With DFT (PBEsol), we obtain for the Co-Ni-Cu compound CoNiCu2 (R-3m, rhombohedral) a length of lattice vector a of 2.467 Å, a lattice parameter c of 24.62 Å, a crystallographic density Dx of 9.394 g/cm^3, a ⟨dNN⟩ of 2.467 Å and a minimum nearest-neighbour distance of 2.467 Å.
Calculations on the Ni-Au-Zn compound NiAu4Zn3 (P4/mmm, tetragonal) with r2SCAN meta-GGA yield a length of lattice vector a of 3.148 Å, a lattice parameter c of 12.22 Å, a crystallographic density Dx of 14.30 g/cm^3, a ⟨dNN⟩ of 2.685 Å and a minimum nearest-neighbour distance of 2.656 Å.
With r2SCAN meta-GGA, we obtain for the strontium platinum hydride Sr2PtH4 (I4/mmm, tetragonal) a length of lattice vector a of 3.836 Å and a lattice parameter c of 13.97 Å.
Calculations on the hafnium tantalum nitride Hf4TaN4 (I4/m, tetragonal) with r2SCAN meta-GGA yield a length of lattice vector a of 7.023 Å, a lattice parameter c of 4.561 Å, a crystallographic density Dx of 14.04 g/cm^3, a ⟨dNN⟩ of 2.216 Å and a minimum nearest-neighbour distance of 2.215 Å.
With HSE06+D3, we obtain for Bi2SSeI2 (Pm) a length of lattice vector a of 6.909 Å, a b of 4.200 Å, a lattice parameter c of 7.493 Å, a crystallographic density Dx of 5.987 g/cm^3, a ⟨dNN⟩ of 2.871 Å and a ∠(a, c) of the conventional cell of 93.12 deg.
With DFT (PBEsol), we obtain for the uranium nickel arsenide UNi2As2 (Cmme, orthorhombic) a length of lattice vector a of 5.845 Å, a b of 5.847 Å and a lattice parameter c of 9.025 Å.
With DFT (PBEsol), we obtain for Au substituting for Pt (next to 3 Ni and 9 Pt) in Co2Pt3Ni2 (R3m) (8.33% Au) a length of lattice vector a of 2.650 Å, a lattice parameter c of 44.30 Å, a ⟨dNN⟩ (dopant site, 12-fold coordination) of 2.712 Å and a ΔV/V (per-atom volumes) of 0.545 %.
Calculations on N incorporated on the O sublattice (N_{O}) (site 3 of 3) in BaRuO4F (C2/m, monoclinic) (1-in-16 replacement) with DFT (PBEsol) yield a length of lattice vector a of 10.46 Å, a b of 8.273 Å, a lattice parameter c of 7.400 Å, an avg. dopant–NN distance of 1.661 Å and a ΔV/V (per-atom volumes) of -0.110 %.